{"formula": "CsCrTe2", "sg": "R-3m, no. 166", "case": "(11-20) surface plane, 6.2 Å thick film", "xc": "DFT-HSE06", "calculated band gap [eV]": 0.0}
{"formula": "BaIrGe", "sg": "P4/nmm, no. 129", "case": "(100) surface plane, 4.2 Å thick film", "xc": "HISS+SOC", "calculated band gap [eV]": 0.0}
{"formula": "CsZnTlF4", "sg": "Fmm2", "xc": "MN12-SX", "calculated band gap [eV]": 5.2}
{"formula": "Nb4Ru5Ir", "sg": "P-1", "xc": "DFT-HSE06", "calculated band gap [eV]": 0.0}
{"formula": "Hf4NiSn", "sg": "P4/mcc", "case": "(101) surface, 8.4 Å film", "xc": "DFT-HSE06", "calculated band gap [eV]": 0.0}
{"formula": "Zr2TiNi", "sg": "P4/mmm, no. 123", "xc": "DFT-PBEsol", "calculated band gap [eV]": 0.0}
{"formula": "NaYTl2Cl6", "sg": "R-3, no. 148", "case": "(11-20) surface plane, 7.5 Å thick film", "xc": "HISS", "calculated band gap [eV]": 5.5}
{"formula": "TiPtO4", "sg": "I4_1md, no. 109", "xc": "BEEF-vdW", "calculated band gap [eV]": 0.7}